Crystal; Space group; Functional; Formation energy [eV per atom]
RbCuRuF₆; C2/c; r2SCAN meta-GGA; -2.15
Mg₅Au₂In₄; Pbam; r2SCAN meta-GGA; -0.32
BaAg2Bi2O6; C2/m; r2SCAN meta-GGA; -1.10
C₁₃H₈Br₃NO; P1̄; r2SCAN+rVV10; -0.03
NaCdP; Pnma; r2SCAN meta-GGA; -0.46
V₂WB₆; P6/mmm; r2SCAN meta-GGA; -0.55
Co₃NbO₈; Cc; r2SCAN+U; -1.47
BaPdSi₂; Cmcm; r2SCAN meta-GGA; -0.55